Computed values

Crystal	Space group	Functional	Resistivity at 300 K [μΩ cm]
Ba2 Cu2 K3	P-6m2	DFT (r2SCAN)	19
Ti5Si3O	P63/mcm	DFT (r2SCAN)	50
NiAl2	Fm-3m	DFT (PBEsol)	5
Li1 Sb1 Th1	P4/nmm	DFT (PBEsol)	52
Pd5 Si1 Sn1	P4/mmm	DFT (PBEsol)	12
Cs1 Pb1 Pd1	P21/m	DFT (r2SCAN)	62
CrB-type ThRu	-	DFT (PBEsol)	23
H1 Hf1	P42/mmc	DFT (PBEsol)	24
Y2PPo	R-3m	DFT (r2SCAN)	33
As1 Sb1 Th1	I4/mmm	DFT (PBEsol)	13
P2 Ru2 Y1	I4/mmm	DFT (PBEsol)	18
Ge2 Rh2 Sr1	I4/mmm	DFT (PBEsol)	15
N1 Zr6	R-3	DFT (PBEsol)	73
Au2 Ba1 H1	P-6m2	DFT (PBEsol)	20
hexagonal ZrP	P63/mmc	DFT (PBEsol)	25
Cu5 Li1 P2	Immm	DFT (r2SCAN)	15